First-principles data

Calculations on a free-standing (100) slab of antipolar orthorhombic (Pbca) Hf0.5Zr0.5O2 with 6 cation layers (indexing cell 10.0 × 5.2 × 5.1 Å, alternate-plane Hf/Zr order, substitution per face: 1 × (2 F for one O) per 27 Å²) with LDA on r2SCAN+rVV10 geometries (remark: not checked against measurements) yield a surface energy (mean of both faces, relative to the crystal and free HF and H2O at 0 K) of 0.5 J/m², an energy relative to the bulk monoclinic (P21/c) phase and free HF and H2O at 0 K of 158.0 meV per cation, an energy of the crystal that it was cut from relative to the bulk monoclinic (P21/c) phase of 26.8 meV per cation, an energy change from the bare film (per O replaced by 2 F, taking up HF and giving off H2O, negative if favorable) of -2.609 eV and a magnitude of the difference between its faces' vacuum levels of 0.00 eV. With LDA on r2SCAN+rVV10 geometries, we obtain for a substrate-free ZrO2 film 4 cation layers thick, cut parallel to the (110) plane of the non-polar Pbcn crystal (H2O adsorbed on both surfaces at 3 per 39 Å² each, indexed to lattice parameters 5.0, 5.6 and 5.2 Å) (remark: the same calculation in r2SCAN+rVV10 missed its lab check; the Pbcn crystal isn't quite a minimum; it may have no barrier to the lower form; only metastable) a surface energy (mean of both faces, relative to the crystal and free H2O at 0 K) of -0.6 J/m² and an energy change from the bare film (per H2O taken up, negative if favorable) of -1.710 eV. With rev-vdW-DF2, we obtain for the (10-12) VSi2 surface (P6222, #180) (outer planes as cut: Si2/Si/VSi/V at depths of 0.0/0.4/0.8/1.2 Å) (remark: not checked against measurements) a surface energy (at mid-range chemical potentials) of 2.2 J/m², a surface energy (Si-poor limit) of 2.2 J/m² and a surface energy (Si-rich limit) of 2.1 J/m². With LDA on r2SCAN+rVV10 geometries, we obtain for an unsupported (001) nanosheet comprising 6 cationic layers of orthorhombic Pca21-HfO2 (polarized along c, with F⁻ adsorbates on the positive surface and fluorine substituted for oxygen on the negative, each at a coverage of 1 per 26 Å²) (remark: not checked against measurements) a surface energy (mean of both faces, relative to the crystal and free HF and H2O at 0 K) of 1.2 J/m², an energy relative to the bulk monoclinic (P21/c) phase and free HF and H2O at 0 K of 388.6 meV per cation, an energy of the crystal that it was cut from relative to the bulk monoclinic (P21/c) phase of 48.6 meV per cation and a vacuum level at the polarization's positive face minus that at its negative face of -0.94 eV. Calculations on a free-standing (0001) film of 6 cation layers cut from wurtzite (P63mc) ZnO (2×2 cell, with 2 × (Cl⁻ added on the positive face and H⁺ added on the negative face) per 36 Å² cell) with PBEsol on r2SCAN+rVV10 geometries (remark: not checked against measurements) yield a surface energy (mean of both faces, relative to the crystal and free HCl at 0 K) of 0.1 J/m² and an energy relative to the bulk wurtzite (P63mc) phase and free HCl at 0 K of 19.8 meV per cation. With PBEsol on r2SCAN+rVV10 geometries, we obtain for a free-standing (110) film of 12 cation layers cut from zinc blende (F-43m) AlN (clean slab, indexed to a 4.4 × 4.4 × 4.4 Å bulk cell) (remark: not checked against measurements) a surface energy (mean of both faces) of 2.5 J/m², an energy relative to the bulk wurtzite (P63mc) phase of 388.9 meV per cation, an energy of the crystal that it was cut from relative to the bulk wurtzite (P63mc) phase of 44.7 meV per cation and a magnitude of the difference between its faces' vacuum levels of 0.00 eV. Calculations on the (102) Ni2Si surface (Pnma, #62) (outer planes as cut: Si/Si/Si/Si at depths of 0.0/0.1/0.2/0.3 Å, axes: 5.0 × 3.7 × 7.0 Å) with rev-vdW-DF2 (remark: not checked against measurements) yield a surface energy (at mid-range chemical potentials) of 2.3 J/m², a surface energy (Si-poor limit) of 2.6 J/m² and a surface energy (Si-rich limit) of 2.0 J/m². Calculations on an unsupported (100) thin film of I41/amd anatase TiO2 with a thickness of 8 metal-atom layers (2×1 slab, coverage of 2 H2O per 72 Å² on each face) with one-shot HSE06 on r2SCAN+rVV10 orbitals and geometries (remark: the same calculation in r2SCAN+rVV10 missed its lab check) yield a surface energy (mean of both faces, relative to the crystal and free H2O at 0 K) of 0.3 J/m² and an energy change from the bare film (per H2O taken up, negative if favorable) of -0.806 eV.